Computed values

[transition-state theory on optB88-vdW//r2SCAN+rVV10 (no better than guessing on published processes)] Si(100)-(2×1), with one Cl on each dimer atom versus amorphous SiO2 with 4.1 OH per nm², initial uptake of HfCl4 after the inhibitor (dimethylamino)trimethylsilane (100 Pa; a full layer wherever it stays), precursor at 10 Pa (remark: r2SCAN+rVV10 missed its lab check on sticking probabilities; first steps on ideal surfaces, not a film's selectivity; one patch of a glass that a learned potential made; the limits are for a further step that takes 1 s or no time; the slab has a lower form; this approach missed its lab check on selectivity; uptake on Cl-terminated Si is rough; uptake on SiO2 may be too high): log10(uptake rate on Cl-terminated Si / uptake rate on SiO2) at 150 °C (lower bound) = -24.8, log10(uptake rate on Cl-terminated Si / uptake rate on SiO2) at 250 °C (lower bound) = -22.2, upper limit of the log10 uptake rate ratio, Cl-terminated Si vs. SiO2, at 150 °C = -14.8, upper limit of the log10 uptake rate ratio, Cl-terminated Si vs. SiO2, at 250 °C = -11.9